Simulation summary

r²SCAN shifted to the HSE06 gap gives monoclinic Ba2Nb6O15(TeO3)2 (space group #12) a refractive index at long wavelengths of 2.13, an electronic permittivity of 4.55, a refractive index at 589 nm of 2.20, a birefringence at long wavelengths of 0.089, a birefringence at 589 nm of 0.102 and a Abbe number of 22.